Calculated properties

With DFT (r2SCAN), we obtain for a Ga atom (bonded to 4 O; 3.82 Å from the defect) at interstitial H (charge +1; as a hydroxyl; nearest metals Ga at 2.4 Å, Zn at 2.6 Å, Ga at 2.6 Å, In at 2.7 Å and In at 2.7 Å) in melt-quenched amorphous InGaZnO₄ (quench rate 270 K/ps) (remark: such values missed their lab check; a learned potential made the glass) a ⁷¹Ga quadrupolar coupling constant C_Q of 15.5 MHz and a quadrupolar asymmetry parameter ηQ of 0.64.